Crystal & Space group & System & Theory & Remark & Result \\
\hline
Ta2Nb2Pt5 & Immm & - & r²SCAN & - & average distance from Nb to its 12 nearest neighbors 2.867 Å \\
Sc2Ag3Ga2 & Cmmm, orthorhombic & (100) surface plane, thickness t = 10.3 Å & HISS & - & DOS within ~0.2 eV of EF 0.443 states/eV per atom \\
WMoAl10 & P312 & Zn substituting for Al (site 1 of 5), 1 in 30 & GAM & - & DOS within ~0.4 eV of EF 0.201 states/eV per atom \\
Ti4N2AsSb & P-6m2, hexagonal & Si replacing As, substituted fraction x = 1/4 & PET-OMat-S (machine-learned potential) & - & substitution energy 0.74 eV \\
KTlS & P21/m, monoclinic & (100) surface plane, thickness t = 5.6 Å & HSE & - & IP 3.86 eV \\
SrCaSn & F-43m, cubic & (110) surface plane, thickness t = 8.2 Å & HSEsol & - & electron affinity χ 3.11 eV \\
Hg2Zn3Se3Te2 & Cm & - & r²SCAN & - & calculated largest spacing between adjacent energy levels near the Fermi level 0.366 eV; calculated energy of the lowest unoccupied state relative to the highest occupied state 0.366 eV \\
Zr8Ga4CN3 & P-3m1, trigonal & neutral Ga monovacancy (site 2 of 2), supercell size: 48 atoms, reference: pure elements & PET-OMat-S (machine-learned potential) & - & formation enthalpy 2.22 eV \\
PtCu3 & Pm-3m, cubic & Sc replacing Pt, substituted fraction x = 1/8 & r²SCAN & - & DOS within ~0.4 eV of EF 0.373 states/eV per atom \\
cadmium diiodide & P-3m1, trigonal & isolated sheet, 4-layer stack & LDA & - & cleavage energy 0.12 J/m2 \\
Hf6TiC7 & R-3m, rhombohedral & neutral Hf monovacancy (site 3 of 3), 42-atom supercell & r²SCAN & - & DOS within ~0.4 eV of EF 0.261 states/eV per atom \\
NbPtCu & P-6m2, hexagonal & neutral Pt monovacancy, 36-atom supercell & r²SCAN & - & DOS within ~0.4 eV of EF 0.525 states/eV per atom \\
MgY2Rh4P3 & C222 & As substituting for P (8-fold site), 1 in 9 & HSE & doubtful: it includes the strain energy of another functional's geometry & substitution energy 0.00 eV \\
Mg2NiGa8 & Cmmm, orthorhombic & - & N12 & - & DOS within ~0.4 eV of EF 0.365 states/eV per atom \\
BiTeS2O & P4/nmm & (100) surface, 11.8 Å film & GGA-PBEsol & - & work function Φ 4.75 eV \\
Au4Ag2Cd3 & C2/m, monoclinic & - & LDA & - & DOS within ~0.4 eV of EF 0.272 states/eV per atom \\